Calculated properties

## HfZrSeS2O3, 2D slab
SevenNet-0 (machine-learned potential) results
formation energy from the elements: -1.8 eV per atom